Calculated properties

ordered Sr$_{0.5}$Ca$_{0.5}$Ni$_2$Sn [P-6m2, hexagonal] was studied in DFT-PBEsol, where its density of states within about 0.4 eV of the Fermi energy equals 0.656 states/eV per atom.
Within hybrid DFT (HSE06), Ir substituting for Ti in BaTiO3 [Amm2] (12.5% Ir) (remark: doubtful) is found to have a calculated maximum bandgap in the neighbourhood of the Fermi energy of 1.117 eV. Experimentally, undoped BaTiO3 (tetragonal perovskite) has a band gap of 3.2 eV (approximate value).
Ca$_5$MgZn$_2$ [Fmmm, orthorhombic] was studied in DFT (LDA), where its density of states within about 0.4 eV of the Fermi energy equals 1.006 states/eV per atom.
TaIr(100) surface [I4$_1$/amd, tetragonal] (9.7 Å thick) was studied in hybrid DFT (HSE06), where its calculated E$_g$ equals 0.0 eV.